Calculated properties

Task: estimate the r2SCAN+rVV10 with HSE06 band edges result for the trigonal Si3N4(10-10)/PbSe(111) interface (remark: this method missed its lab check).
Answer: barrier height for electrons going from PbSe to Si3N4 4.30 eV

Task: estimate the r2SCAN meta-GGA result for BaIrO4 (P-1).
Answer: absolute value of eQV_zz/h at the iridium nucleus 528 MHz and Ir NQR frequency ν_NQR (highest line) 295 MHz

Task: estimate the GW (G₀W₀@r2SCAN) result for MnP4 (Cc, monoclinic).
Answer: calculated E_g (direct) 0.90 eV, Z(VBM) 0.70 and CBM quasiparticle weight Z 0.71
In the lab, MnP4 (monoclinic 8-layer (8L), C2/c) shows a band gap of 0.28 eV (single crystal, thermal gap, twice the resistivity activation energy, resistivity vs temperature).

Q: What does HSE06+SOC give for MgSr2SbAs (Cmc21, orthorhombic)?
A: The undoped Seebeck coefficient at 600 K in the density-of-states scattering model is -719 uV/K.

Task: estimate the r2SCAN meta-GGA result for Ba6RhAu2In (R3).
Answer: plasma frequency ω_p 1.13 eV, v_F,rms 2.07 ×10⁵ m/s, ρλ 87.1 ×10⁻¹⁶ Ω m², minimum plasma energy ħω_p 0.95 eV, highest plasma frequency ω_p in any direction 1.41 eV and ρλ product along the best axis 59.4 ×10⁻¹⁶ Ω m²

Task: estimate the r2SCAN+rVV10 shifted to the HSE06 gap result for Zr2At3Br3 (P-62m, hexagonal).
Answer: direct optical absorption coefficient α at λ = 589 nm 19 per μm

Task: estimate the r2SCAN+rVV10 with HSE06 band edges result for the MgSe2(100)/Bi2O2Se(101) interface.
Answer: barrier height for electrons going from Bi2O2Se to MgSe2 0.71 eV

Q: What does r2SCAN+rVV10 shifted to the HSE06 gap give for C18H13N3O3 (P-1, triclinic)?
A: The n at 589 nm is 3.13.

Task: estimate the r2SCAN meta-GGA result for Ce6Ru2Hg (C2/m).
Answer: absolute value of eQV_zz/h at the mercury nucleus 86.9 MHz and Hg NQR frequency ν_NQR (highest line) 46.1 MHz

Q: What does r2SCAN+SOC give for PdNi8Fe2 (C2/m, monoclinic)?
A: The magnetocrystalline anisotropy constant is 0.35 MJ/m³, the magnetocrystalline energy is 0.027 meV per magnetic atom, the μ₀H_a is 0.77 T, the magnetic hardness parameter √(K/(μ₀M_s²)) is 0.58 and the theoretical maximum energy product is 261 kJ/m³.

Task: estimate the r2SCAN meta-GGA result for Pt9HfY2 (P4/mmm, tetragonal).
Answer: electric field gradient V_zz at Hf -3.64 ×10²¹ V/m², absolute value of eQV_zz/h at the hafnium nucleus 297 MHz and Hf NQR frequency ν_NQR (highest line) 63.6 MHz

Task: estimate the r2SCAN+SOC result for Ga2Pd9Mn (P4/mmm, tetragonal).
Answer: orbital moment of Mn for c-axis magnetisation 0.015 μB and Mn orbital moment for magnetization along the a axis 0.015 μB

Task: estimate the r2SCAN meta-GGA result for TcSr2H6 (Fm-3m, cubic).
Answer: calculated E_g (direct) 0.66 eV

Q: What does r2SCAN+SOC give for V3FeS6 (R-3, rhombohedral)?
A: The magnetocrystalline anisotropy constant is -0.32 MJ/m³ and the magnetocrystalline energy is -0.087 meV per magnetic atom.

Task: estimate the r2SCAN+rVV10 shifted to the HSE06 gap result for KAg2CeCl8 (P-1).
Answer: static refractive index n(0) 3.71

Task: estimate the r2SCAN+rVV10 shifted to the HSE06 gap result for NS2AsF6 (C2/m, monoclinic).
Answer: Abbe number (ν_d) 7.3

Task: estimate the r2SCAN with HSE06 band edges result for an aluminum interstitial in defect chalcopyrite Al2ZnSe4 (in the growth that favours it most).
Answer: formation energy (E_F = E_g/2) 0.88 eV

Task: estimate the r2SCAN+SOC result for C2H12Fe2N2O10P2 (P21/c).
Answer: magnetocrystalline anisotropy constant 0.11 MJ/m³ and magnetocrystalline energy 0.089 meV per magnetic atom

Task: estimate the r2SCAN+SOC result for Ta2FeCoIr2Zn2 (P-4m2).
Answer: magnetocrystalline anisotropy constant 0.087 MJ/m³ and magnetocrystalline energy 0.031 meV per magnetic atom

Task: estimate the r2SCAN meta-GGA result for the 197Au Mössbauer spectrum of Sr4AgAuN (Cmcm).
Answer: QS(Au) 0.77 mm/s, electric field gradient V_zz at Au 7.15 ×10²¹ V/m² and Au-site field-gradient asymmetry parameter 0.22

Q: What does r2SCAN+rVV10 give for CsPbHgCl5 (C2/c)?
A: The electric field gradient V_zz at Hg is -11.9 ×10²¹ V/m², the Hg-site field-gradient asymmetry parameter is 0.67, the absolute value of eQV_zz/h at the mercury nucleus is 111 MHz and the Hg NQR frequency ν_NQR (highest line) is 59.7 MHz.

Q: What does r2SCAN+rVV10 give for GaYBa (Cmcm, orthorhombic)?
A: The net magnetization is 0.00 μB per atom.

Q: What does r2SCAN with HSE06 band edges give for antimony on the bismuth site in BiBaSbO6 (P-31c, trigonal) (in equilibrium with the phases into which the crystal would decompose)?
A: The formation energy at the VBM for charge state +1 is -0.87 eV and the formation energy at the VBM for charge state 0 is 0.03 eV.

Q: What does HSE06+SOC give for negative charge carriers (e⁻) in LuLaO3 (R-3c, rhombohedral)?
A: The Seebeck coefficient S at room temperature and doping concentration 1e+18 cm⁻³ is -424 uV/K, the Seebeck coefficient S at room temperature and doping concentration 1e+19 cm⁻³ is -232 uV/K, the Seebeck coefficient S at room temperature and doping concentration 1e+20 cm⁻³ is -89 uV/K and the Seebeck coefficient S at room temperature and doping concentration 1e+21 cm⁻³ is -62 uV/K.